| Crystal | System | Method | Mean Born dynamical charge of Ge [e] | Mean Born dynamical charge of Hf [e] | Mean Born dynamical charge of Zr [e] | Mean Born dynamical charge of O [e] |
|---|---|---|---|---|---|---|
| monoclinic (P21/c) Hf0.75Zr0.25O2 with Ge on 6.25% of the cation sites | stress-free, one quasi-random Hf23Zr7Ge2O64 cell | r²SCAN+rVV10 | 4.42 | 5.14 | 5.24 | -2.56 |